tetragonal V2MoAu (P4/nmm), (0 0 1) slab, slab thickness = 12.3 Å by r2SCAN+SOC → work function 4.92 eV
trigonal Cd2Hg3ZnS6 (P3m1), neutral S-site vacancy (site 5 of 6), 48-site supercell, all Δμ = 0 relative to the elemental phases by vdW-DF-cx (remark: doubtful: it includes the strain energy of another functional's geometry) → defect formation energy 2.89 eV
tetragonal Hf2MoRu (P4/mmm), (1 1 0) slab, slab thickness = 11.4 Å by DFT (r2SCAN) → surface energy 2.49 J/m²
HgGeSe (Pmn21), (110) surface, 6.6 Å film by DFT-LDA → electron affinity 4.33 eV